First-principles data

When Sc2AlCrS6 [R3] is calculated with r2SCAN + SOC, the magnetic anisotropy constant is -0.0023 MJ/m³ and the magnetic anisotropy energy is -0.0027 meV per magnetic atom.

When Ni4Rh [I4/mmm] is calculated with r2SCAN + SOC, the magnetic anisotropy constant is 1.81 MJ/m³, the magnetic anisotropy energy is 0.13 meV per magnetic atom, the magnetic anisotropy field is 5.5 T, the magnetic hardness parameter is 1.82 and the bound on the energy product is 137 kJ/m³.

When ZrRu2Zn [P4/mmm] is calculated with r2SCAN + SOC, the magnetic anisotropy constant is -0.16 MJ/m³ and the magnetic anisotropy energy is -0.030 meV per magnetic atom.

We ran r2SCAN + SOC on VNi7As2 [I4/mmm] and found that its magnetic anisotropy constant is 0.22 MJ/m³ and its magnetic anisotropy energy is 0.17 meV per magnetic atom.